{"compound": "antipolar orthorhombic (Pbca) Hf0.5Zr0.5O2 with Ti on 12.5% of the cation sites", "system": "clamped to the polar phase's (001) plane at -2% biaxial strain, in its own lowest orientation, one quasi-random Hf14Zr14Ti4O64 cell", "method": "r2SCAN+rVV10", "ECN(Ti)": 6.3, "average first-shell bond length of Ti [Å]": 2.040, "ECN(Hf)": 6.8, "average first-shell bond length of Hf [Å]": 2.132, "ECN(Zr)": 6.8, "average first-shell bond length of Zr [Å]": 2.144}